We ran rev-vdW-DF2 on C2H2 adsorbed on Al/Rh-terminated RhAl(110) and found that its ΔZPVE on adsorption is 0.09 eV, its Bader net charge Q_ads is -1.12 e, its adsorption-induced work function shift Δφ for a surface area of 1.01 nm² per adsorbate is -0.43 eV and its top harmonic vibrational frequency of the adsorbed species is 3011 1/cm.

We ran rev-vdW-DF2 on C6H6 adsorbed on the Rh(111) surface (remark: some starts fell apart, so it may be short-lived) and found that its ΔZPVE on adsorption is -0.03 eV, its Bader net charge Q_ads is -0.13 e, its adsorption-induced work function shift Δφ for a surface area of 1.01 nm² per adsorbate is -0.99 eV and its top harmonic vibrational frequency of the adsorbed species is 3051 1/cm.

We ran rev-vdW-DF2 on Al(EtCp) adsorbed on Al-terminated RuAl(100) and found that its ΔZPVE on adsorption is 0.03 eV, its Bader net charge Q_ads is 0.83 e, its adsorption-induced work function shift Δφ for a surface area of 1.07 nm² per adsorbate is -0.58 eV and its top harmonic vibrational frequency of the adsorbed species is 3147 1/cm.

We ran rev-vdW-DF2 on ZnF2 adsorbed on the W(110) surface (remark: an adsorbate has partly split; some starts fell apart, so it may be short-lived) and found that its ΔZPVE on adsorption is -0.01 eV, its Bader net charge Q_ads is -1.02 e, its adsorption-induced work function shift Δφ for a surface area of 1.14 nm² per adsorbate is -0.14 eV and its top harmonic vibrational frequency of the adsorbed species is 427 1/cm.

When the cyclic fragment cyclo[CH(SiH3)CHCHCHCH] on the Si-terminated IrSi(011) slab (cell axes b < a < c) is calculated with rev-vdW-DF2 (remark: some starts fell apart, so it may be short-lived), the ΔZPVE on adsorption is 0.03 eV, the Bader net charge Q_ads is -1.11 e, the adsorption-induced work function shift Δφ for a surface area of 1.57 nm² per adsorbate is -0.24 eV and the top harmonic vibrational frequency of the adsorbed species is 3101 1/cm.

When Mo(CO)6 adsorbed on the Mo/N-terminated (001) surface of β-Mo2N is calculated with rev-vdW-DF2, the ΔZPVE on adsorption is -0.05 eV, the Bader net charge Q_ads is -2.54 e, the adsorption-induced work function shift Δφ for a surface area of 1.62 nm² per adsorbate is 0.69 eV and the top harmonic vibrational frequency of the adsorbed species is 2014 1/cm.

We ran rev-vdW-DF2 on C6H6 adsorbed on Mo(110) and found that its ΔZPVE on adsorption is -0.1 eV, its Bader net charge Q_ads is -0.90 e, its adsorption-induced work function shift Δφ for a surface area of 1.12 nm² per adsorbate is -0.67 eV and its top harmonic vibrational frequency of the adsorbed species is 3073 1/cm.

We ran rev-vdW-DF2 on HF on Si/Ti-terminated Ti5Si3(0001) (remark: the program warned about an electronic state) and found that its ΔZPVE on adsorption is 0.01 eV, its Bader net charge Q_ads is -0.16 e, its adsorption-induced work function shift Δφ for a surface area of 1.44 nm² per adsorbate is 0.03 eV and its top harmonic vibrational frequency of the adsorbed species is 2633 1/cm.

We ran rev-vdW-DF2 on adsorbed SiH3OC(CH3)(CHC(CH3)(O)) on Ir(211) (remark: a lower, chelated state may have been missed; some starts fell apart, so it may be short-lived) and found that its ΔZPVE on adsorption is -0.02 eV, its Bader net charge Q_ads is -0.33 e, its adsorption-induced work function shift Δφ for a surface area of 1.09 nm² per adsorbate is -0.98 eV and its top harmonic vibrational frequency of the adsorbed species is 3044 1/cm.

We ran rev-vdW-DF2 on ZnI2 adsorbed on the Cu(111) surface (remark: an adsorbate has partly split; close to its periodic image, so may depend on the cell's size; some starts fell apart, so it may be short-lived) and found that its ΔZPVE on adsorption is 0 eV, its Bader net charge Q_ads is -0.30 e, its adsorption-induced work function shift Δφ for a surface area of 0.9 nm² per adsorbate is -0.30 eV and its top harmonic vibrational frequency of the adsorbed species is 152 1/cm.

When SiH3Cl adsorbed on the Si-terminated (10-11) surface of hexagonal MoSi2 is calculated with rev-vdW-DF2, the ΔZPVE on adsorption is 0.02 eV, the Bader net charge Q_ads is -0.02 e, the adsorption-induced work function shift Δφ for a surface area of 1.07 nm² per adsorbate is -0.24 eV and the top harmonic vibrational frequency of the adsorbed species is 2200 1/cm.

We ran rev-vdW-DF2 on Ti(N(CH3)2)3Cp adsorbed on Si-terminated C49-TiSi2(021) (axes a < c < b) and found that its ΔZPVE on adsorption is 0.1 eV, its Bader net charge Q_ads is -0.06 e, its adsorption-induced work function shift Δφ for a surface area of 1.9 nm² per adsorbate is -1.35 eV and its top harmonic vibrational frequency of the adsorbed species is 3149 1/cm.